Calculated properties

α-BeO, +2% strain applied along the [11-20] axis; PBEsol on HSE06 bands + SOC; isotropic average of the electron mobility at room temperature: 457.6 cm² V⁻¹ s⁻¹; μ_e along the stress axis at room temperature: 467.1 cm² V⁻¹ s⁻¹; mean electron mobility transverse to the applied stress at room temperature: 452.8 cm² V⁻¹ s⁻¹
Ga4N3P [Pm], on the lattice of Al4N3P; GGA-PBEsol (remark: without LO-TO splitting); highest-frequency Γ mode without LO–TO splitting: 674 1/cm
defect chalcopyrite CdAl2S4 [I-4]; PET-OMAD-S (machine-learned potential); stiffness matrix element C44: 31.65 GPa; Poisson's ratio (Voigt–Reuss–Hill average): 0.264; longitudinal sound speed in the polycrystalline material: 4.735 km s⁻¹; aggregate shear-wave velocity V_S: 2.681 km s⁻¹; Debye temperature Θ_D from the average sound velocity: 316.4 K
ScNiAs [F-43m]; r²SCAN; stiffness matrix element C44: 76.83 GPa; Poisson's ratio (Voigt–Reuss–Hill average): 0.255; longitudinal sound speed in the polycrystalline material: 6.086 km s⁻¹; aggregate shear-wave velocity V_S: 3.491 km s⁻¹; Debye temperature Θ_D from the average sound velocity: 455.8 K
HfRh2Co [P4/mmm]; GGA-PBEsol; average volume per atom: 14 A^3/atom
BeTe [F-43m], +1.5% axial strain along [001] at fixed cross-section; GLLB-SC; computed minimum direct band gap: 4.866 eV [experiment: unstrained BeTe (F-43m): smallest direct gap = 4.1 eV (298 K)]
B4NP3 [P3m1]; GGA-PBEsol (remark: doubtful); electron effective mass: 0.38 m0
CaZn2GaAl [C2]; PET-OMat-S (machine-learned potential); average volume per atom: 19 A^3/atom
ordered Cd0.8Hg0.2Se [R3m], external pressure of 4 GPa; GGA-PBEsol; wavenumber of the lowest-lying optical phonon at the Brillouin zone centre (negative if imaginary): 13.80 1/cm
cubic CdO2 [Pa-3], -3.6% biaxial strain parallel to (110), zero out-of-plane strain; GGA-PBEsol; low-frequency dielectric constant: 10
HfSSe [P3m1], external pressure of 8 GPa; PBEsol0; computed E_g: 1.2 eV
ordered Ga0.4Al0.6P0.6As0.4 [R3m], +0.5% isotropic strain within the (0001) plane; BLYP; computed E_g: 1.3 eV